DFT results

Within PET-MAD-S 1.6+D3(BJ) (machine-learned potential), a two-dimensional structure of I2 Te2 Th1 (C2/m, No. 12) (2 layers) is found to have a cleavage energy Ecl of 0.2 J/m2.
A two-dimensional structure of Al1 O3 Sc1 (P3m1, No. 156) (4 layers) was studied in PBE+D3(BJ), where its cleavage energy Ecl equals 1.8 J/m2.
Within PBE+D3(BJ), a sheet of MnReS4 (P-1) (1 layer) is found to have a cleavage energy Ecl of 0.5 J/m2.
A two-dimensional structure of TaS2 (tantalum(IV) sulfide) (R-3m, No. 166) (3 layers) was studied in LDA, where its cleavage energy Ecl equals 0.3 J/m2.
Within PBE+D3(BJ), a two-dimensional structure of Al1 Nb1 Te4 (P2/m, No. 10) (1 layer) is found to have a cleavage energy Ecl of 0.5 J/m2.
Within PET-OMat-S+D3(BJ) (machine-learned potential), a two-dimensional structure of CdI2-type hafnium disulphide (3 layers) is found to have a cleavage energy Ecl of 0.4 J/m2.
A two-dimensional structure of Hf1 Se1 Te1 (P3m1, No. 156) (1 layer) was studied in rev-vdW-DF2, where its cleavage energy Ecl equals 0.4 J/m2.
A two-dimensional structure of S1 Se1 W1 (R3m, No. 160) (3 layers) was studied in PBE+D3(BJ), where its cleavage energy Ecl equals 0.7 J/m2.
Within PET-OMat-S+D3(BJ) (machine-learned potential), a two-dimensional structure of Ag1 Bi1 P2 Se6 (R-3, No. 148) (3 layers) is found to have a cleavage energy Ecl of 0.4 J/m2.
Within r2SCAN+D3(BJ), a sheet of 3R-MoS2 (R3m) (1 layer) is found to have a cleavage energy Ecl of 0.4 J/m2.
A two-dimensional structure of Pt1 Se1 Te1 (P3m1, No. 156) (1 layer) was studied in PBE+D3(BJ), where its cleavage energy Ecl equals 0.8 J/m2.
Within r2SCAN+rVV10, a two-dimensional structure of Br2 Ge1 I2 Sn1 (P2/m, No. 10) (1 layer) is found to have a cleavage energy Ecl of 0.2 J/m2.
Within rVV10, a sheet of Pt4O4SeS3 (P3m1) (2 layers) is found to have a cleavage energy Ecl of 1.1 J/m2.
A two-dimensional structure of Nb1 S1 Te1 (R3m, No. 160) (1 layer) was studied in PBE+D3(BJ), where its cleavage energy Ecl equals 0.6 J/m2.
A two-dimensional structure of Cl2 Cr1 O2 V1 (Pmm2, No. 25) (1 layer) was studied in rev-vdW-DF2, where its cleavage energy Ecl equals 0.2 J/m2.
A sheet of MoSeTe (R3m) (3 layers) was studied in PBE+D3(BJ), where its cleavage energy Ecl equals 0.7 J/m2.
A two-dimensional structure of Bi2Te3 (bismuth(III) telluride) (R-3m, No. 166) (1 layer) was studied in PBE+D3(BJ), where its cleavage energy Ecl equals 0.5 J/m2.
Within PBE+D3(BJ), a two-dimensional structure of ordered In0.5Ga0.5Se (P63mc, No. 186) (4 layers) is found to have a cleavage energy Ecl of 0.3 J/m2.
Within rev-vdW-DF2, a two-dimensional structure of BN (boron nitride) (Fmm2, No. 42) (4 layers) is found to have a cleavage energy Ecl of 0.4 J/m2.
Within rev-vdW-DF2, a two-dimensional structure of PbSe (lead(II) selenide) (Cmcm, No. 63) (1 layer) is found to have a cleavage energy Ecl of 0.4 J/m2.
Within PBE+D3(BJ), a sheet of CuTe2Cl (P21/c) (2 layers) is found to have a cleavage energy Ecl of 0.5 J/m2.
A two-dimensional structure of HfTe2 (hafnium ditelluride) (P-3m1, No. 164) (3 layers) was studied in LDA, where its cleavage energy Ecl equals 0.3 J/m2.
Within PBE+D3(BJ), a two-dimensional structure of As1 Cl1 Lu1 Tl1 (R3m, No. 160) (1 layer) is found to have a cleavage energy Ecl of 0.3 J/m2.
Within rev-vdW-DF2, a two-dimensional structure of Mg1 O2 Pb1 (P4mm, No. 99) (1 layer) is found to have a cleavage energy Ecl of 0.2 J/m2.